Calculated properties

crystal & symmetry & case & theory & remark & result \\
\hline
Q³ α-cristobalite SiO$_{2}$(101) surface (4.9 SiOH nm⁻²) & - & band of the O-H stretch of OH bonded to Si (one mode per cell) at the reacting site before the step O-SiMe3* + InMe3 → O-InMe2* + SiMe4 (earlier: SiMe3(NMe2) binds at O-H and loses NMe2 as HNMe2), cell area 1.6 nm² & r2SCAN+rVV10 & such values missed their lab check in r2SCAN+rVV10 & wave number (harmonic) 3783 cm⁻¹; Morse estimate of the anharmonic vibrational wave number 3594 cm⁻¹; harmonic frequency ω of the deuterated analog (D for H) 2755 cm⁻¹ \\
reaction Hf(N(CH3)2)2Cp(NH)* → Hf(HN(CH3)2)(N(CH3)2)CpN* on Hf/N-terminated HfN(100) & - & - & harmonic transition-state theory on r2SCAN+rVV10//rev-vdW-DF2 & the same calculation in rev-vdW-DF2 missed its lab check on barriers; the barrier may be far too high, as the path may not begin at the reactant's lowest pose; further bonds break past the saddle & log10 of the forward rate constant in s⁻¹ at 200 °C -11.8; log10 of the forward rate constant in s⁻¹ at 300 °C -7.3; log10 of the forward rate constant in s⁻¹ at 400 °C -4.1; log10 k$_{r}$ (s⁻¹) for the reverse reaction at 300 °C -1.7 \\
zinc-blende InP & - & $\mathrm{Mn_{In}}$ defect, lowest-energy configuration for each charge state & DD-r2SCAN & - & diagonal component of the isotropic elastic dipole tensor, P$_{11}$ = P$_{22}$ = P$_{33}$ (charge state -1, E$_{F}$ at VBM, positive for lattice expansion) -2.9 eV \\
bixbyite In$_{2}$O$_{3}$ & - & $\mathrm{As_{O}}$ defect, spin state with total moment 1 μB for defect charge +2 and 0 μB for defect charge +1 & HISS & it has rearranged away from the named sites; one charge is never the lowest (negative U) & ΔQ (+2/+1) 2.78 amu^½ Å; max. atomic displacement, +2/+1 0.13 Å \\
reaction Al(CH3)2(Cp)* → Al(CH3)2* + (Cp)* on Al/Cu-terminated θ-CuAl2(101) & - & - & harmonic transition-state theory on optB88-vdW//rev-vdW-DF2 & the same calculation in rev-vdW-DF2 missed its lab check on barriers & log10 of the forward rate constant in s⁻¹ at 200 °C 9.3; log10 of the forward rate constant in s⁻¹ at 300 °C 10.0; log10 of the forward rate constant in s⁻¹ at 400 °C 10.5; log10 of the site-normalized backward rate constant in s⁻¹ at unit coverages, 300 °C 8.5; log10 of the reaction probability per gas-surface collision at 300 °C 0.0 \\
gas-phase reaction Mo(thd)3 + NH3 → Mo(NH2)(thd)2 + Hthd & - & thd: 2,2,6,6-tetramethyl-3,5-heptanedionato & transition-state theory on PBE0-D3(BJ)//ωB97M-V & not checked against measurements; a lower saddle may have been missed; the barrier from the reactants' complex may be much higher & log10 of the rate per molecule in s⁻¹ at a co-reactant partial pressure of 100 Pa and 200 °C -19.2; log10 of the rate per molecule in s⁻¹ at a co-reactant partial pressure of 100 Pa and 300 °C -15.7; log10 of the rate per molecule in s⁻¹ at a co-reactant partial pressure of 100 Pa and 400 °C -13.3 \\
bare wurtzite ZnO(10-10) & - & C atom (bonded to H and 2 O, and to O of the surface) of intact adsorbed HCOOH, coverage 0.75 per nm² & PBEsol ΔSCF on r2SCAN+rVV10 geometries & not checked against measurements; at best metastable, as a reacted form is lower & C 1s core-level binding energy shift ΔE$_{B}$ referenced to C coordinated by H and 2 O in the free HCOOH molecule -1.81 eV \\
hafnon (HfSiO$_{4}$) & - & $\mathrm{N_{O}}$-$\mathrm{N_{O}}$ complex, -1 charge state, S = 1/2, symmetry close to C1 & PBEsol on HSE06 geometries & this charge is never the stable one & integrated spin density summed over all Hf sites 0.01 electrons; integrated spin density summed over all N sites 0.84 electrons; integrated spin density summed over all O sites 0.13 electrons; integrated spin density summed over all Si sites 0.02 electrons \\
graphene with an adsorbed Nb_3 cluster & - & minimum-energy configuration found, non-reacted with the surface & rev-vdW-DF2 & the same calculation in r2SCAN+rVV10 missed its lab check; the program warned about an electronic state & E$_{b}$/n relative to isolated gas-phase atoms (positive = bound) 4.21 eV \\
monoclinic HfO$_{2}$ & P2$_{1}$/c & $\mathrm{Li_{i}}$-$\mathrm{Sn_{Hf}}$ complex, spin state with total moment 0 μB for defect charge +1 and 1 μB for defect charge 0 & HISS & one charge is never the lowest (negative U); the host also self-traps holes; from an extrapolated curve; such barriers missed their lab check, and real ones can be far lower & Marcus barrier for hole capture in charge state 0 2.45 eV \\
aqueous [Mn(C$_{3}$H$_{4}$N$_{2}$)$_{2}$(H$_{2}$O)$_{5}$]²⁺ ion & - & pentagonal bipyramidal, sextet, ligand bound by 2 ring N, protonated at ring N ×2; ligand, in any protonation state: pyrazole & ωB97M-V/SMD//B3LYP-D4 with no outer waters & - & highest occupied molecular orbital (HOMO) energy -9.321 eV; LUMO energy (may be a diffuse state) 0.482 eV; Gibbs energy of solvation in a continuum solvent -761.7 kJ mol⁻¹; dipole moment about the center of mass 2.38 D \\
the reaction acac* + H2O2* → Hacac* + OOH* on Ni(111) & - & Hacac: acetylacetone (enol), acac: acetylacetonate & r2SCAN+rVV10//rev-vdW-DF2 & the same calculation in rev-vdW-DF2 missed its lab check; only an estimate, as no saddle converged; a reactant or product has no intact minimum & activation energy relative to the separately adsorbed reactants 0.38 eV \\
non-crystalline Ga-Zn oxide of metal composition Ga:Zn = 5:1 & - & O atom (bonded to 3 Ga; 2.82 Å from the defect) at an O vacancy with one H 2.4 Å away (charge -1; as H on metal; the missing O was bonded to 3 Ga; the metals nearest to the vacant site are Ga at 1.5 Å, Ga at 1.7 Å, Ga at 2.1 Å, Ga at 3.1 Å and Zn at 3.4 Å) & LAK on r2SCAN geometries & such values missed their lab check; a learned potential made the glass; metals trap two of the electrons & ¹⁷O quadrupolar coupling constant C_Q 4.84 MHz \\
zinc-blende ZnS & F-43m & vacancy of S, charge +2 & r2SCAN meta-GGA & such values missed their lab check, which had only other elements & ΔE$_{B}$(Zn 2p) relative to the perfect crystal (initial state, mean of 4 atoms 2.9 Å from the defect centre) 1.36 eV; ΔE$_{B}$(S 2p) relative to the perfect crystal (initial state, mean of 12 atoms 3.8 Å from the defect centre) 0.88 eV \\
SnF4(001) & - & ligand transfer F* + BCl3 → Cl* + BFCl2, which hands Cl to a top Sn atom (originally bonded to 6 F; already with 2 Cl in place of as many F), 1.65 nm² cell & ωB97M-V//r2SCAN+rVV10 & not checked against measurements; includes a rearrangement after desorption; the product has a lower form & desorption energy of the gaseous reaction product 0.01 eV \\
Ge(111)-Cl surface & - & reaction GeCl2(g) + Cl* → GeCl3* (insertion in a surface bond) at a surface Ge atom, 1.25 nm² surface cell & HSE06-D3(BJ)//r2SCAN+rVV10 with a CCSD(T) cluster correction & not checked against measurements & pre-reaction adsorption energy, negative when bound -0.37 eV; product energy referenced to the separated reactants -0.25 eV \\
loss of one O atom from adsorbed MoO$_{2}$Br$_{2}$ to the Mo(110) surface, leaving MoOBr$_{2}$* and O*, at a boron precoverage of 23.2 atoms per nm² & - & surface cell area 1.12 nm² & harmonic transition-state theory on rev-vdW-DF2 & this method missed its lab check on clean surfaces' barriers; a ligand has nearly left the adsorbed molecule; may be too fast, as any rise to the separated fragments isn't counted & log10 of the forward rate constant in s⁻¹ at 200 °C 9.4; log10 of the forward rate constant in s⁻¹ at 300 °C 10.0; log10 of the forward rate constant in s⁻¹ at 400 °C 10.4 \\
fluorine-terminated m-ZrO$_{2}$($\bar{1}$11) with a F surface density of 18.0 nm⁻² & - & ligand transfer F* + Ga(CH3)3 → CH3* + GaF(CH3)2, which hands CH3 to a top Zr atom (originally bonded to 5 F and 3 O), 1.33 nm² surface cell & rev-vdW-DF2//r2SCAN+rVV10 & not checked against measurements; the starting site has a lower form; the surface is metastable, as it has a lower form & binding energy of the reactant on the surface before reaction (negative if bound) -0.41 eV; ΔE$_{rxn}$ (separated reactants → separated products) 0.94 eV; ΔE from separated reactants to adsorbed products, prior to desorption -0.31 eV; desorption energy of the gaseous reaction product 1.24 eV \\
clean rutile SnO$_{2}$ (110) surface & - & ordered monolayer of the amine C12H27N (R-NH2 → RNH2*, R = dodecyl) & rev-vdW-DF2 & not checked against measurements; sensitive to the slab's thickness; a small difference, which magnifies errors & incremental reaction energy per added molecule (2.33 → 3.11 nm⁻², negative if exothermic) -2.0 eV \\
GaSb-I & - & $\mathrm{S_{Sb}}$ defect, lowest-energy configuration for each charge state & HSE06 hybrid DFT & not checked against measurements & variation in defect formation energy with Fermi level at the top of the valence band, charge state +1, isotropic volume change of -1.5% -63 meV; variation in defect formation energy with Fermi level at the top of the valence band, charge state +1, isotropic volume change of +1.5% 59 meV; E$_{form}$(ε$_{biax}$ = -2%) − E$_{form}$(ε$_{biax}$ = 0), (001) plane, q = +1, E$_{F}$ = E$_{V}$ -25 meV; E$_{form}$(ε$_{biax}$ = +2%) − E$_{form}$(ε$_{biax}$ = 0), (001) plane, q = +1, E$_{F}$ = E$_{V}$ 224 meV; ΔE$_{f}$ (q = +1, E$_{F}$ = E$_{VBM}$) at -1% strain under uniaxial stress along [110] 36 meV; ΔE$_{f}$ (q = +1, E$_{F}$ = E$_{VBM}$) at +1% strain under uniaxial stress along [110] 55 meV \\
non-crystalline In-Zn oxide of metal composition In:Zn = 1:5 & - & Zn atom (bonded to 4 O; 3.36 Å from the defect) at interstitial H (charge -1; as H on metal; nearest metals Zn at 1.7 Å, In at 1.9 Å, Zn at 2.7 Å, Zn at 2.8 Å and Zn at 3.0 Å) & r2SCAN meta-GGA & such values missed their lab check; a learned potential made the glass; usually not the lowest form at this charge; includes a lasting rearrangement of the glass & ⁶⁷Zn quadrupolar coupling constant C_Q -15.2 MHz; EFG asymmetry parameter η 0.52 \\
the gas-phase ion-pair formation e⁻ + AsH(NEt2)2 → AsH(NEt2)⁻ + NEt2⁺ (rearranged) + e⁻ & - & - & PBE0-D3(BJ)//ωB97X-D3(BJ) & not checked against measurements & minimum energy thermochemically required for the reaction at 0 K 6.39 eV \\
Rh & Fm$\bar{3}$m & copper atoms randomly occupying rhodium lattice sites, defect-to-lattice-site ratio 5.8:100 & DFT (PBEsol) & - & rms displacement u$_{rms}$ of atoms from their lattice sites 0.01 Å; ε$_{max}$, largest principal strain against the volume-matched perfect crystal, in any cell, ±2 pp 0.1 % \\
AlN & P6$_{3}$mc & substitutional Cr on the Al site at a pure-edge threading dislocation (b = a), Burgers vector 1/3⟨11-20⟩, line along [0001], glide plane (1-100), core structure: 4 ring, one defect per 10.0 Å of line & r2SCAN meta-GGA & this method missed its lab check in Si; the clean core has a lower form, which was corrected for & E$_{b}$ to the dislocation (q = 0, E$_{b}$ > 0 attractive) 2.03 eV; E$_{b}$ to the dislocation (q = +1, E$_{b}$ > 0 attractive) 0.77 eV; E$_{b}$ to the dislocation (q = -1, E$_{b}$ > 0 attractive) 2.56 eV \\
a-Si$_{3}$N$_{4}$ whose surface holds 4.3 F and 4.3 NH per nm² & - & Al atom (bonded to 3 Cl, and to N of the surface) of intact adsorbed AlCl3, surface coverage 0.86 nm⁻² & r2SCAN ΔSCF on r2SCAN+rVV10 geometries & not checked against measurements; one small patch, and a learned potential made the glass; the surface is metastable, as it has a lower form & Al 2p3/2 BE shift from Al with 3 bonded Cl neighbors in AlCl$_{3}$ vapor -3.03 eV; Al 2p3/2 binding-energy shift excluding final-state relaxation, relative to Al coordinated to 3 Cl in gaseous AlCl$_{3}$ -1.85 eV; final-state contribution to the Al 2p3/2 core-level shift relative to Al bonded to 3 Cl in gas-phase AlCl$_{3}$ -1.18 eV \\
ClF$_{3}$ adsorbed at a hydroxylated β-Ga$_{2}$O$_{3}$(010) surface with 5.8 singly coordinated and 5.8 bridging OH per nm² & - & coverage 0.73 per nm², reacted: split into F2Cl (on O) and F (on Ga), 1 Cl-F bond opened & rev-vdW-DF2//r2SCAN+rVV10 & not checked against measurements; other products may be lower & E$_{ads}$ for reactive adsorption from the gas phase (negative if exothermic) -2.17 eV \\
3C-SiC & F-43m & Sn on C's site, charge +2, 2 unpaired electrons, no free-carrier scattering, 1e20 defects/cm³ & r2SCAN + T-matrix and Boltzmann transport & this method missed its lab check on dopants that give free carriers; the defect's scattering is probably a little low; leaves out scattering by the defect's spin or reorientation; may not be converged in the phonon mesh; rough, as its electronic state depends on the k-points & κ$_{L}$ (300 K, boundary MFP 20 nm) 26.0 W/mK; κ$_{L}$ (300 K, boundary MFP 100 nm) 49.7 W/mK; κ$_{L}$ (300 K, boundary MFP 1000 nm) 72.2 W/mK \\
the reaction Si2H6* → SiH3SiH2* + H* on Ru/Si-terminated CsCl-type RuSi(110) precovered with 13.4 O per nm² & - & 0.97 nm² cell & RPBE//rev-vdW-DF2 & the surface itself rearranges; it may split as it lands; the layer has a lower arrangement that the search missed; the saddle has no imaginary mode on a rigid slab; may include a further rebuilding of the surface; DFT didn't follow the whole path; the reactant is unbound in this method, so this means little & reaction barrier measured from the adsorbed reactant 0.60 eV \\
the reaction CoH(PF3)3* → Co(PF3)3* + H* on Co(0001) & - & - & harmonic transition-state theory on r2SCAN+rVV10//rev-vdW-DF2 & the same calculation in rev-vdW-DF2 missed its lab check on barriers; a bond is so stretched that an adsorbate may be little more than its pieces; a ligand is bound by another atom than usual; its magnetic state may differ from rev-vdW-DF2's & log10 of the site-normalized backward rate constant in s⁻¹ at unit coverages, 300 °C 5.4 \\
ring-closed CH$_{2}$CH$_{2}$CH$_{2}$CH$_{2}$CH adsorbed on the aluminum-terminated (10$\bar{1}$1) face of Ni$_{2}$Al$_{3}$ & - & - & rev-vdW-DF2 & this method missed its lab check & energy of formation from CH$_{4}$(g) and H$_{2}$(g) 2.99 eV \\
reaction Mo((CH3)3CN)2(N(CH3)2)2* → Mo((CH3)3CN)2(CH3NCH2)(N(CH3)2)* + H* on Mo/Si-terminated tetragonal MoSi2(110) & - & - & r2SCAN+rVV10//rev-vdW-DF2 & the same calculation in rev-vdW-DF2 missed its lab check & reaction barrier measured from the adsorbed reactant 0.42 eV; apparent activation energy relative to the gas-phase reactant -2.89 eV \\
(C5H5)Hf[N(CH3)2]3 adsorbed on a bare W(110) slab & - & molecular adsorption, coverage 0.88 nm⁻² & r2SCAN+rVV10 & partly dissociated, with a bond stretched by over 18% & shortest Hf_ads–W_surf bond distance 3.02 Å; shortest C_ads–W_surf bond distance 2.17 Å; largest Hf-C bond length change, adsorbed minus free molecule 2.727 Å; largest Hf-N bond length change, adsorbed minus free molecule 0.222 Å; maximum adsorption-induced C–C bond length change 0.097 Å \\